Computed values

[r2SCAN meta-GGA] NaYCr3O8 in P3m1: total magnetic moment per atom = 0.5 μ_B/atom
[DFT (PBE)] CeAgCuGe2 in I-4m2: total magnetic moment per atom = 0.1 μ_B/atom
[PW91] tetragonal Bi2MnFeO6 in P4/mmm, under 8 GPa: total magnetic moment per atom = 0.6 μ_B/atom
[DFT (PBE)] orthorhombic iron vanadate (FeVO4) in F222, lattice parameters set to FeNbO4 values: total magnetic moment per atom = 0.0 μ_B/atom
[DFT (PBE)] orthorhombic HfZrVN3 in Imm2, (001) in-plane biaxial strain of +2%, no out-of-plane cell relaxation: total magnetic moment per atom = 0.3 μ_B/atom
[DFT (PBE)] Fe2PtNi in Cmmm: total magnetic moment per atom = 1.6 μ_B/atom
[DFT (PBEsol)] AgRu3 in Pm-3m: total magnetic moment per atom = 0.4 μ_B/atom
[r2SCAN meta-GGA] tetragonal VWO5 in I4mm, lattice parameters set to SnWO5 values: total magnetic moment per atom = 0.1 μ_B/atom